| Compound | Case | Theory | Remark | Result |
|---|---|---|---|---|
| TiN(100) (clean surface) | reaction [C4H10O3P]* + Ru(PhEt)(Et-chd) → [C4H10O3P]Ru(PhEt)* + Et-chd (Ru(PhEt)(Et-chd) = (1-ethyl-1,4-cyclohexadiene)(ethylbenzene)ruthenium) at a full inhibitor layer of butylphosphonic acid (bound by BuPO3H2 → PC4H10O3* + ½ H2; 5.6 per nm²), less one molecule per cell,, 1.78 nm² cell, gas at 10 Pa | transition-state theory on rev-vdW-DF2//r²SCAN+rVV10 | not checked against measurements; from a constrained structure, not a true saddle; with estimated vibrations | log10 of the fraction of impinging molecules that react at 250 °C -59.4 |
| vapor-phase oxidative addition (OA) step W(CO)$_5$ + CH$_4$ → WH(CH$_3$)(CO)$_5$ | - | transition-state theory with Eckart tunneling on ωB97M-V//ωB97X-D3(BJ) | this method missed its lab check on rates; may be far slower at low pressure | high-pressure-limit log₁₀(reaction efficiency per collision) at 100 °C -12.4; high-pressure-limit log₁₀(reaction efficiency per collision) at 200 °C -10.4; high-pressure-limit log₁₀(reaction efficiency per collision) at 300 °C -9.1; high-pressure-limit log₁₀(reaction efficiency per collision) at 400 °C -8.2 |
| amorphous Al$_2$O$_3$ with 7.2 OH/nm² | reaction OH* + MeSH → SMe* + H2O (MeSH = methanethiol), 1.11 nm² cell, gas at 10 Pa | transition-state theory on r²SCAN+rVV10 | this method missed its lab check on sticking probabilities; no saddle was found; one patch of a glass that a learned potential made; the slab has a lower form | log10 of the fraction of impinging molecules that react at 250 °C -7.5 |
| bare Ru(0001) surface | reaction SiH(NMe2)3 → Si(NMe2)3* + H* (SiH(NMe2)3 = tris(dimethylamino)silane) at a full inhibitor layer of (dimethylamino)trimethylsilane (bound by SiMe3(NMe2) → SiC5H14N* + ½ H2; 1.9 per nm²), less one molecule per cell,, 1.57 nm² cell, gas at 10 Pa | transition-state theory on rev-vdW-DF2//r²SCAN+rVV10 | not checked against measurements; with estimated vibrations | log10 of the fraction of impinging molecules that react at 250 °C 0.0 |